The point defect Zr_Y in trigonal intermetallic MgYRh [No. 157] (1 in 9) was studied in HSE06, where its density of states within about 0.4 eV of the Fermi energy equals 0.485 states/eV per atom.
The point defect Pb_Ta in tetragonal intermetallic TaPd [No. 129] (1 in 16) was studied in HSE06, where its density of states within about 0.4 eV of the Fermi energy equals 0.366 states/eV per atom.
Within mTASK, orthorhombic intermetallic FeCo2Ni5 [No. 65] is found to have a density of states within about 0.4 eV of the Fermi energy of 0.865 states/eV per atom, a spin polarisation of the electronic states near the Fermi level of -71.83 % and a largest on-site spin moment of 3.158 μB.
Within r2SCAN, the point defect Si_P in orthorhombic calcium silver phosphide CaAg4P2 [No. 65] (12.5% Si) is found to have a density of states within about 0.4 eV of the Fermi energy of 0.231 states/eV per atom.
Within PBEsol, the point defect Sc_Ta in C14 TaCo2 [No. 194] (1 in 12) is found to have a density of states within about 0.4 eV of the Fermi energy of 1.363 states/eV per atom, a spin polarisation of the electronic states near the Fermi level of -7.09 %, a net μ_spin per cell of 7.245 μB and a largest on-site spin moment of 0.467 μB.
The point defect As_Ge (5-fold site) in orthorhombic lanthanum scandium rhodium germanide La2ScRh4Ge3 [No. 21] (1 in 9) was studied in optB88-vdW, where its density of states within about 0.4 eV of the Fermi energy equals 0.636 states/eV per atom.
The point defect V_Se⁰ (next to 3 Ni) in a sheet of iridium nickel selenide IrNi3Se8 (36-atom cell) was studied in BLYP, where its density of states within about 0.4 eV of the Fermi energy equals 0.560 states/eV per atom.
Within PBEsol, hexagonal HfPo [No. 194] is found to have a density of states within about 0.4 eV of the Fermi energy of 0.429 states/eV per atom.
A neutral Cr vacancy in TiCrAl6 [P4/mmm] (32-atom cell) was studied in SCAN, where its density of states within about 0.4 eV of the Fermi energy equals 0.341 states/eV per atom, its spin polarisation of the electronic states near the Fermi level equals -18.83 %, its net μ_spin per cell equals 5.04 μB and its largest on-site spin moment equals 2.792 μB.
Within optPBE-vdW, trigonal titanium manganese germanide Ti19MnGe14 [No. 149] is found to have a density of states within about 0.4 eV of the Fermi energy of 0.749 states/eV per atom, a spin polarisation of the electronic states near the Fermi level of 2.18 % and a largest on-site spin moment of 2.148 μB.
Within r2SCAN+SOC, the point defect Hf_Co in cubic Co [No. 225] (12.5% Hf) is found to have a density of states within about 0.4 eV of the Fermi energy of 0.599 states/eV per atom, a net μ_spin per cell of 10.56 μB, a largest on-site spin moment of 2.015 μB and a maximum on-site orbital magnetic moment (absolute value) of 0.076 μB.
tetragonal ordered Sc4FeIn0.5Ga2.5 [No. 139] was studied in vdW-DF2, where its density of states within about 0.4 eV of the Fermi energy equals 0.540 states/eV per atom.
The point defect Zr_Cr in cubic intermetallic TiCr2 [No. 227] (1 in 16) was studied in PBEsol, where its density of states within about 0.4 eV of the Fermi energy equals 0.784 states/eV per atom.
Hg substituting for In in Ca2PdIn [P4/mmm] (1 in 8) was studied in HSEsol, where its density of states within about 0.4 eV of the Fermi energy equals 0.406 states/eV per atom.
Within PBEsol, triclinic scandium copper carbide Sc8CuC4 [No. 2] (remark: doubtful: it relaxed to a cell whose proportions differ from the given one's by over 8%) is found to have a density of states within about 0.4 eV of the Fermi energy of 0.803 states/eV per atom.
The point defect Hg_Al (site 1 of 2) in triclinic intermetallic Ta2Ru5Al3 [No. 2] (1 in 9) was studied in vdW-DF-C09, where its density of states within about 0.4 eV of the Fermi energy equals 0.436 states/eV per atom.
The point defect As_S (next to 3 Mo) in monoclinic TiMo3S2Se6 [No. 8] (1 in 4) was studied in GFN1-xTB (tight binding), where its density of states within about 0.4 eV of the Fermi energy equals 0.602 states/eV per atom.
Within BEEF-vdW, the point defect As_Co in tetragonal cobalt hafnium silicide Co2HfSi2 [No. 139] (1 in 10) is found to have a density of states within about 0.4 eV of the Fermi energy of 0.599 states/eV per atom.
monoclinic intermetallic Ag8Al3 [No. 12] was studied in LDA (VWN), where its density of states within about 0.4 eV of the Fermi energy equals 0.273 states/eV per atom.
The point defect V_Mn⁰ in tetragonal intermetallic WMn2Pt9 [No. 123] (24-atom cell) was studied in PBEsol, where its density of states within about 0.4 eV of the Fermi energy equals 0.842 states/eV per atom, its spin polarisation of the electronic states near the Fermi level equals 25.14 %, its net μ_spin per cell equals 13.35 μB and its largest on-site spin moment equals 3.808 μB.
tetragonal intermetallic Mg2TiGa [No. 123] was studied in HSE06, where its density of states within about 0.4 eV of the Fermi energy equals 0.430 states/eV per atom.
Within r2SCAN, a neutral H interstitial in Nb7Rh [R-3m] (32-atom cell) is found to have a density of states within about 0.4 eV of the Fermi energy of 0.799 states/eV per atom.
The point defect Ti_Hf in monoclinic scandium hafnium cobalt silicide ScHf2Co4Si4 [No. 12] (1 in 6) was studied in r2SCAN+SOC, where its density of states within about 0.4 eV of the Fermi energy equals 0.593 states/eV per atom.
The point defect V_Al⁰ in monoclinic intermetallic Pd3Au2Al [No. 12] (36-atom cell) was studied in HSE06, where its density of states within about 0.4 eV of the Fermi energy equals 0.217 states/eV per atom.